Interstitial Mo in monoclinic HfO2 (space group P21/c) (charge +1, spin 1/2, about C1 symmetry, nucleus: O with 3 Hf at 2.12 to 2.21 Å and 1 Mo at 2.15 Å, 2.15 Å from the atom with the most spin) was studied in DD-PBE0 on HSE06 geometries, where its isotropic ¹⁷O hyperfine coupling a equals -0.19 MHz, its axial ¹⁷O hyperfine coupling b (A∥ = a + 2b) equals -3.34 MHz, its quadrupole coupling eQVzz/h of ¹⁷O equals -2.44 MHz and its net spin on the atom (in its Voronoi cell) equals 0.024 electrons. Within PBEsol on rescaled r2SCAN geometries, interstitial H in IrSi (space group Pnma) (another low site, H next to 3 Ir and 2 Si, 1.75 Å from the nearest ideal Ir site) (remark: not checked against measurements) is found to have a relative energy (above r2SCAN's most stable site, which has H next to 2 Ir and 2 Si; without zero-point energy) of 0.00 eV. Within PBEsol on r2SCAN geometries, copper diffusing by the vacancy mechanism in Mo1 N1 (space group Pnma) (on the Mo site, paired with a V_Mo, axes b < c < a) (remark: not checked against measurements; the perfect host can distort, which makes this less sure; a structure wasn't relaxed in its final electronic state; activation energies built on it missed their lab check) is found to have a migration barrier (along [010]) of 2.82 eV, a upper bound on the migration barrier (within the (100) plane) of 3.07 eV, a upper bound on the migration barrier (in all three dimensions) of 3.33 eV and a top of the highest hop in which the guest moves (above the lowest guest-vacancy pair) of 2.82 eV. A Ga atom (with a share of the trapped electrons; neighbours O at 1.86, 1.91 and 1.91 Å; nearest metal Zn at 2.49 Å; 1.87 Å from the defect) at an O vacancy (charge 0; the missing O was bonded to 1 Ga and 2 Zn; nearest metals Zn at 1.7 Å, Ga at 1.9 Å, Zn at 2.5 Å, Zn at 3.3 Å and Ga at 3.8 Å) in amorphous InGaZnO4 of low density (5.53 g/cm³) was studied in r2SCAN meta-GGA (remark: not checked against measurements; a learned potential made the glass; it may ionize in a larger cell; with the core hole its sign may differ), where its initial-state Ga 1s binding-energy shift (relative to its element's mean in the defect-free film) equals -0.61 eV and its initial-state Ga 1s binding-energy shift (relative to the same atom without the defect) equals 0.06 eV. Cu (space group Fm-3m) (triaxial tension, σ<sub>1</sub> = σ<sub>2</sub> = σ<sub>3</sub>) was studied in r2SCAN meta-GGA, where its stiffness of the softest long-wavelength acoustic wave (at 12% mean linear strain) equals 9.6 GPa. a single Mo adatom on one layer of pseudomorphic Mo on Ru(0001) was studied in DFT (PBEsol) (remark: the same calculation in r2SCAN+rVV10 missed its lab check on metal adatoms; the added element's arrangement is assumed), where its adsorption energy from the free atom (negative if bound) equals -6.025 eV. Within RPBE, the point defect C<sub>N</sub> in N1 Ti1 (remark: not checked against measurements) is found to have a relaxation volume of 1.2 Å³, a slope of the formation energy with tensile biaxial strain in the (001) plane of -30 meV/% and a slope of the formation energy with tensile strain under uniaxial stress along [100] of -12 meV/%. Within PBE0-D3(BJ)/SMD//B3LYP-D4 with no outer waters, the aqueous conversion of [Al(C6H13NO4)(OH)(H2O)4]²⁺ (octahedral, singlet, ligand bound by 1 carboxyl O, protonated at alcohol O ×2 and amine N) to [Al(C6H12NO4)(H2O)2]²⁺ (octahedral, singlet, ligand bound by 2 alcohol OH, 1 amine N and 1 carboxyl O, protonated at coordinated alcohol O ×2) (balanced by liquid water; ligand, in any protonation state: bicinate) (remark: not checked against measurements) is found to have a standard Gibbs energy change at 25 °C of -11.4 kJ/mol. Within PBE0-D3(BJ)//ωB97X-D3(BJ), the gas-phase electron-impact dissociative ionization GeH(NH<sub>2</sub>)<sub>2</sub> + e⁻ → NH<sub>2</sub>⁺ + GeH(NH<sub>2</sub>) + 2e⁻ (remark: not checked against measurements) is found to have a thermochemical threshold energy at 0 K of 12.98 eV. The point defect Pt<sub>C</sub> in 3C-SiC (in the q = +2 charge state) was studied in PBEsol (partly with r2SCAN force constants) + T-matrix (remark: not checked against measurements; the defect's scattering is probably a little low; a weak resonance can come from the cell's size; from a small supercell, whose images affect the defect strongly), where its resonant phonon-scattering frequency equals 2.5 THz. A Ga atom (bonded to 4 O at 1.82 to 1.89 Å) (the lower in coupling of 2 such) in amorphous multicomponent oxide with In, Ga and Zn cations in a mole ratio of 2:2:1 (quenched sample no. 4, free of defects) was studied in LAK on r2SCAN geometries (remark: such values missed their lab check; a learned potential made the glass), where its quadrupole coupling C_Q of ⁷¹Ga equals 9.8 MHz. Within r2SCAN+rVV10, a free-standing (001) film of 6 cation layers cut from polar orthorhombic (Pca21) ZrO2 (polar axis c, at -1.5% biaxial strain, bare, faces named by its polarization as cut) (remark: not checked against measurements; the film left that phase as it relaxed, and what it became depends on the search) is found to have a mean bond length of O bound to 2 cations (at the polarization's positive face) of 2.03 Å, a mean Bader charge of O bound to 2 cations (at the polarization's positive face) of -1.27 e, a mean bond length of O bound to 4 cations (at the polarization's positive face) of 2.26 Å and a mean Bader charge of O bound to 4 cations (at the polarization's positive face) of -1.34 e. Within ωB97M-V/SMD//B3LYP-D4, the reaction H<sub>2</sub>O<sub>2</sub> + Si<sub>2</sub>H<sub>6</sub> → H<sub>2</sub>O + SiH<sub>3</sub>(OSiH<sub>3</sub>) in aqueous solution (1 M in pure H2O, no dissociation, no explicit solvent waters) (remark: checked against only a few measurements) is found to have a Gibbs energy of reaction at 25 °C of -502.7 kJ/mol and an electronic energy of reaction of -517.6 kJ/mol. Within DFT (PBEsol), perovskite-structured CaTiO<sub>3</sub> ((001) film clamped to the lattice of SrRuO3, space group Pmn21, pseudocubic axes a ≤ b) (remark: not checked against measurements; the cell is polar, so this may be a frozen ferroelectric's response) is found to have an ionic polarization from formal charges of 23.6 μC/cm². Within HSE06 ΔSCF on r2SCAN geometries, an O atom (neighbours Ga at 1.94 Å (which has 4 O), In at 2.14 Å (5 O), In at 2.16 Å (6 O), In at 2.25 Å (6 O); 3.78 Å from the defect) at interstitial H (charge -1; as H on metal; nearest metals In at 1.9 Å, Ga at 2.0 Å, Ga at 2.1 Å, Ga at 2.8 Å and Zn at 3.4 Å) in amorphous multicomponent oxide with In, Ga and Zn cations in a mole ratio of 4:2:3 (remark: not checked against measurements; a learned potential made the glass; usually not the lowest form at this charge; without the cell's charged background, about 0.2 eV higher per unit of positive charge) is found to have a core-level O 1s binding-energy shift (relative to its element's mean in the defect-free film) of -0.35 eV. Within r2SCAN+rVV10, a shorted capacitor of wurtzite AlN (0001) between Pt(111) electrodes (8 cation planes thick, fcc Pt strained to fit the film, abrupt single-domain model) (remark: not checked against measurements) is found to have a mean out-of-plane polar cation-anion offset in the bulk of 0.59 Å. Within r2SCAN meta-GGA, the asymmetric 70.5° tilt grain boundary about [110], (0 0 1)/(-2 2 1) in bcc Mo is found to have an excess volume per area of 0.15 Å and a shortest Mo-Mo distance of 2.46 Å. Within HSE06 on r2SCAN geometries, an O atom (bonded to 1 Ga and 3 Zn; 3.10 Å from the defect) at an O vacancy (charge +2; the missing O was bonded to 1 In and 2 Zn; nearest metals In at 2.3 Å, Zn at 2.6 Å, Zn at 2.9 Å, Zn at 2.9 Å and Zn at 3.1 Å) in amorphous multicomponent oxide with In, Ga and Zn cations in a mole ratio of 1:3:6 (remark: such values missed their lab check; a learned potential made the glass) is found to have a quadrupole coupling C_Q of ¹⁷O of 0.63 MHz. Within RPBE//r2SCAN+rVV10, the reaction GeH3Cl(g) → GeH3* + Cl* (dissociative adsorption) at the two atoms of one dimer (bare Si and bare Si) on silicon (001)-2x1 passivated with hydrogen except at the sites involved (periodic cell with a 2.36 nm² cross section) (remark: not checked against measurements) is found to have an adsorption energy before reaction (negative if bound) of 0.01 eV and a reaction energy (from the separated reactants to the product) of -2.12 eV. A C atom (bonded to 2 H and 2 C) of gaseous ethylbenzene (PhEt) (free molecule) was studied in PBEsol ΔSCF on r2SCAN+rVV10 geometries, where its core-level C 1s binding energy (from the vacuum level, calibrated to one measured line) equals 290.66 eV and its core-level C 1s binding-energy shift (relative to C bonded to 4 H in gaseous CH4) equals -0.18 eV. Within rev-vdW-DF2, CH<sub>2</sub>CCHCH(ads) → CH<sub>2</sub>CCHC(ads) + H(ads) on the Rh(111) surface (remark: this method missed its lab check) is found to have an activation barrier from the adsorbed reactant of 0.51 eV. Within ωB97M-V/SMD//B3LYP-D4 with 12 explicit outer waters, [InF<sub>3</sub>(OH)(H<sub>2</sub>O)<sub>2</sub>]⁻(aq) (S = 0 state in an octahedral environment) is found to have a total intrinsic atomic orbital charge on the outer waters of -0.11 e. Within r2SCAN+rVV10, a bilayer of α-In2Se3-type Ga2Se3 (fourfold side down) in AbBcA CbBaC stacking (stacking notation starts at the bottom, capitals mark anions) (remark: not checked against measurements) is found to have an energy relative to AbBcA BaAcB stacking of 1.78 meV per unit cell, an electrostatic potential step (vacuum above minus below) of -2517.5 mV and an electron transfer from the lower layer to the upper of -1.12 ×10¹² cm⁻². Within PBEsol + Kubo-Greenwood, antisite mixing between the sublattices of Al1 Os1 (space group Pm-3m) (long-range order parameter S = 0.00, with 1 fully ordered and 0 fully disordered, static lattice, directionally averaged) (remark: not checked against measurements; run without spin, though such a defect may be magnetic; the lattice partly rebuilt itself on relaxing; a cell changed shape, which a film might not allow) is found to have a residual resistivity of 193 μΩ cm. The reaction O-[C5H13O2Si]* + MoOCl4 → O-MoCl4(O[C5H13O2Si])* at a full inhibitor layer of trimethoxy(propyl)silane (bound by Si(nPr)(OMe)3 + H* → SiC5H13O2* + CH4O; 2.8 per nm²), less one molecule per cell, on a-SiO<sub>2</sub> with a surface OH coverage of 4.1 per nm² (lateral cell area: 1.45 nm²) was studied in HSE06-D3(BJ)//r2SCAN+rVV10 (remark: not checked against measurements; an unconfirmed saddle; one patch of a glass that a learned potential made; the slab has a lower form), where its transition-state energy (relative to the separated reactants) equals 1.70 eV and its activation barrier (from the adsorbed state) equals 2.80 eV. Within ωB97M-V without VV10//ωB97X-D3(BJ), gaseous TiBr3 (name: titanium tribromide) is found to have a dipole moment of 0.00 D. C1 Re2 (space group P6<sub>3</sub>/mmc) was studied in RPBE + Boltzmann transport (remark: the same calculation in r2SCAN missed its lab check), where its phonon-limited resistivity at 373 K (along a) equals 15.8 μΩ cm, its phonon-limited resistivity at 373 K (along c) equals 6.35 μΩ cm and its phonon-limited resistivity at 373 K (averaged over directions) equals 10.5 μΩ cm. Within r2SCAN+rVV10, Sr-doped monoclinic HfO<sub>2</sub> (P21/c) with Sr on 3.12% of cation sites and charge-compensating vacancies on 1.56% of O sites (in-plane lattice fixed to the polar phase's (111) plane at -1% biaxial strain, most stable orientation of this phase, one Hf<sub>31</sub>SrO<sub>63</sub> special quasirandom structure) (remark: the monoclinic phase is strongly distorted) is found to have a mean Born effective charge of Sr of 2.69 e, a mean Born effective charge of Hf of 5.15 e and a mean Born effective charge of O of -2.58 e. Within RPBE, the CsCl-type NiAl Σ3 (44-5)/(-2-27)[1-10] asymmetric tilt grain boundary (remark: not checked against measurements) is found to have a grain boundary energy of 0.476 J/m². Within DFT (PBEsol), Hf-substituted perovskite SrTiO<sub>3</sub> (1 Hf on Ti sites per 4 formula units) (coherent (001) epilayer on LaNiO<sub>3</sub> substrate, SG P4) (remark: not checked against measurements; for one orientation of the dopants) is found to have a computed band gap of 2.26 eV. Within PBE0-D3(BJ) on r2SCAN+rVV10 geometries, the reaction B-N + H2 → B-H + H-N of one molecule with one B-N bond in SiBCN glass (H atomic fraction 8%, model stoichiometry Si<sub>28</sub>B<sub>24</sub>N<sub>54</sub>C<sub>8</sub>H<sub>10</sub>) (cleaving one typical 1.49 Å bond, attacked B center with 2 N and 1 C ligands, leaving N linked to 1 B and 2 Si, angles to the bond at the leaving atom 104° and 129°) (remark: barely checked against measurements; the glass is a bond-switching model; other bonds change too; this glass's gap and easiest reactions may be those of defects; probably about 0.2 eV too low, to judge by coupled cluster on molecules) is found to have a transition-state energy (relative to the free gas and the empty glass) of 1.68 eV and an activation barrier (from the molecule's lowest state beside the bond) of 1.86 eV. Within ωB97M-V/SMD//B3LYP-D4 with 12 explicit outer waters, [FeF<sub>3</sub>(H<sub>2</sub>O)<sub>3</sub>](aq) (octahedral, S = 5/2) is found to have a total intrinsic atomic orbital charge on the outer waters of 0.23 e.